First-principles data

| Compound | Space group | Functional | Result |
|---|---|---|---|
| YCu2Zn10 | Fmmm | r2SCAN meta-GGA | mean Bader atomic volume of yttrium 15.7 Å³; mean Bader atomic volume of copper 13.4 Å³; mean Bader atomic volume of zinc 14.8 Å³ |
| Ta-Ni-Ru compound Ta3NiRu2 | Cmmm, No. 65 | r2SCAN meta-GGA | interband ε2 at 0.5 eV 92; interband ε2 at 0.75 eV 60; interband ε2 at 1 eV 47; interband ε2 at 1.25 eV 34; interband ε2 at 1.5 eV 29; interband ε2 at 2 eV 24 |
| thallium mercury bromide (Tl2HgBr4) | C2/m, No. 12 | r2SCAN+SOC | electronic band gap at the r2SCAN+SOC level 2.17 eV |
| chromium tantalum selenide (CrTaSe4) | P2/m, No. 10 | r2SCAN+rVV10 | d ln M/d ln V 0.18; bulk modulus 29.8 GPa |